formula  symmetry  system  theory  result
Mg2PtAl  F-43m  -  DFT (PBEsol)  formation energy -0.53 eV atom⁻¹
TlTaBr5Cl3  P1  -  r²SCAN+rVV10  lowest zone-center optical phonon frequency 22 cm⁻¹; frequency of the highest optical mode at the Γ point (LO–TO splitting included) 376 cm⁻¹
tetragonal zirconium oxysulfide  P4/nmm  -  r2SCAN meta-GGA  high-frequency dielectric constant 9.23; lowest optic-mode frequency ω_opt,min 166 cm⁻¹; frequency of the highest optical mode at the Γ point (LO–TO splitting included) 642 cm⁻¹; maximum principal refractive index n_max 3.07; maximum principal-axis Born charge Z* for Zr 5.62 e
CaAlGeH  P3m1  temperature: 300  self-consistent phonons (a learned potential corrected by r²SCAN, on DFT's structure as the potential relaxed it when warm)  minimum static SCPH frequency in the supercell at 300 K with a machine-learned potential corrected to r2SCAN 52 cm⁻¹; lowest static phonon frequency among unit-cell-doubling modes at 300 K from SCPH using an r²SCAN-corrected interatomic potential 78 cm⁻¹; static frequency of the lowest-lying zone-centre optic mode at 300 K by SCPH with an interatomic potential corrected to the r2SCAN level 134 cm⁻¹; static frequency of the lowest zone-center optical phonon, if polar, at 300 K (SCPH, r2SCAN-corrected potential) 134 cm⁻¹; vibrational anharmonicity σ at 300 K calculated by SCPH with an r2SCAN-corrected machine-learning force field 0.31; vibrational free energy F_vib at T = 300 K (SCPH, r²SCAN-corrected ML potential) 35.8 meV/atom
ThZr2GeO8  I-42m  -  an independent-particle absorption spectrum (r²SCAN, shifted to HSE06's gap)  optical absorption coefficient α at 589 nm 0.00 per μm; birefringence at 589 nm 0.092; computed energy of the absorption threshold above the fundamental gap 0.45 eV
sodium magnesium phosphate (NaMgPO4)  Pnma  -  r²SCAN, of the electrons alone, at long wavelengths  optical birefringence 0.004; optical refractive index 1.576
RbCdSb  P63/mmc  -  HSE06 with spin-orbit coupling  HSE06+SOC band gap 0.53 eV; E_inv (HSE06, negative for inverted bands) 0.53 eV
BaPdSbF  P4/nmm  -  r²SCAN+rVV10  V/N 23.1 Å³ per atom
P4S  Amm2  -  r2SCAN meta-GGA  magnetic moment per atom 0.00 μ_B/atom
antifluorite diberyllium boride  -  -  r²SCAN, for the best-conducting or the mean polarisation  lowest plasmon energy for the most conductive or the average polarisation 3.89 eV
CaCu2Al2  I4/mmm  -  phonons alone in r²SCAN, at 300 K  r2SCAN electron mean free path at 300 K 11.6 nm
RbNaPb2O3  R32  -  HSE06 hybrid DFT  computed direct gap Eg^dir 3.09 eV; ρ_calc 6.11 g cm⁻³; signed distance to the hull of all other phases (positive above) 6 meV/atom
Gd2SnO2Br4  P-3m1  -  r²SCAN+rVV10, calibrated  IS (119Sn) 4.24 mm/s
BeNF7  R3m  -  HSE06 hybrid DFT  computed electronic band gap 5.62 eV
ThSbTe  Immm  -  r2SCAN meta-GGA  spectral width of the hyperbolic region 0.00 eV; CIELAB chroma C*ab 9; lightness in CIE L*a*b* colour space 68; CIELAB a* -6; CIELAB b* -7; solar absorptivity of a planar surface 57 %
AuGa8  I4/mmm  -  DFT (PBEsol)  ρ_calc 8.00 g cm⁻³; density of states at the Fermi level 0.37 per eV per atom
Yb3AuIn3Ge2  P-62m  -  PBEsol, quasi-harmonic to first order  average αL (PBEsol, 300–1000 K) 17.6 10⁻⁶/K; αL (directional mean, 300 K, PBEsol) 17.1 10⁻⁶/K; Grüneisen γ (PBEsol, 300 K) 1.80; (∂P/∂T)_V at 300 K from PBEsol 3.34 MPa/K
KGeBrCl2  Pnma  -  r2SCAN meta-GGA  V/N 30.4 Å³ per atom
LiAgNb2O6  R3  -  r²SCAN+rVV10  formation energy -2.45 eV atom⁻¹
ScInCl6  R3  -  r²SCAN+rVV10  magnetic moment per atom 0.00 μ_B/atom
ScZr3In2N2  P3m1  -  r²SCAN, from the Fermi surface  mean free-carrier plasma frequency ωpl 2.82 eV
Na2AgSn  F-43m  -  linear response in r²SCAN  EPC constant λ calculated with r2SCAN 0.43
CaBe2P2  P-3m1  temperature: 300, carriers: holes, doping: 19  r2SCAN meta-GGA  ε_inf specified in the AMSET settings 8.6; εs (AMSET input) 14.2; effective polar optical phonon energy 48 meV; input longitudinal modulus for the AMSET calculation 173 GPa
K2BeSe2  Ibam  -  r²SCAN, of the electrons alone  optical birefringence 0.134; optical refractive index 1.948
Tb3AuSnS7  P63  -  r2SCAN meta-GGA  εs 16.7
KGaSnO4  P21/m  -  r2SCAN meta-GGA  formation energy -1.95 eV atom⁻¹
LiSr2Zn2Ga  P-6m2  -  r2SCAN meta-GGA  ρ_calc 4.07 g cm⁻³; signed distance to the hull of all other phases (positive above) 74 meV/atom; atomization energy per atom 2.06 eV atom⁻¹; density of states at the Fermi level 0.77 per eV per atom
Lu3Y2In3  Cmcm  -  r2SCAN meta-GGA  formation energy -0.49 eV atom⁻¹
VFeP  F-43m  -  r2SCAN meta-GGA  high-frequency dielectric constant 23.89; lowest optic-mode frequency ω_opt,min 306 cm⁻¹; frequency of the highest optical mode at the Γ point (LO–TO splitting included) 475 cm⁻¹; mean Born dynamical charge on Fe -7.87 e; maximum principal refractive index n_max 4.89
PbInCl3  R3c  -  r2SCAN meta-GGA  εs 26.7
Ba3PCl3  Pm-3m  -  HSE06 hybrid DFT  computed direct gap Eg^dir 1.65 eV
Pb4B5P5O24  R3  -  r2SCAN meta-GGA  V/N 12.2 Å³ per atom